DFT results

rearranged variant of OH/a-InGaZnO4 after 0.9 F-for-OH substitutions per nm², 1.16 nm² cell by r2SCAN+rVV10 (remark: from a provisional projection; one patch of a glass that a learned potential made) => ICOHP_avg,before of retained Ga–O back bonds for surface Ga that ends up bonded to 1 added F -6.12 eV, mean ICOHP of remaining gallium–oxygen back bonds after the modification at surface Ga attached to 1 added F -6.27 eV